Formula; Space group; Case; Method; Remark; Result
Ba₂RhSe₆Sr; Fm3̄m; -; GGA-PBEsol; -; "density of electronic states g(E) within roughly 0.2 eV on either side of the Fermi level 1.234 states/eV per atom; spin polarization P close to the Fermi level -15.11 %; highest spin moment of any atom 0.285 Bohr magnetons"
Be₃MgS₃Se; Pmm2; -; r²SCAN; doubtful; m_e* 0.41 m_0
OTi₆; P3̄1c; (0001)-plane biaxial strain: +2%, cell clamped out of plane; r²SCAN; -; "density of electronic states g(E) within roughly 0.4 eV on either side of the Fermi level 0.789 states/eV per atom; strain energy 11.92 meV per atom; direction-averaged in-plane stress σ_ip (positive for tension) 6.209 GPa"
ZrNb2Al4; I4/mmm; -; SG4; -; formation energy -0.42 eV per atom